DFT results

H at a regular Si–Si bond near the interface of SiO2 on relaxed (unstrained) Si0.5Ge0.5(001), 0.7 Å deep in Si0.5Ge0.5, measured from interface 2 by HISS (remark: one site in one model; shallow levels aren't counted; the passivant doesn't stay bonded at the defect) → q(E_F = E_VBM), Si0.5Ge0.5 1 e, stable charge state at the CBM of Si0.5Ge0.5 -1 e